DFT results

Q: What does DFT (r2SCAN) give for Y2ZnS4 (yttrium zinc sulfide) (Fd-3m, no. 227)?
A: The gap slope with pressure is -25.8 meV/GPa, the theoretical gap slope with log volume is 1.85 eV, the theoretical least direct gap slope with log volume is 1.85 eV and the hydrostatic bulk modulus is 71.9 GPa.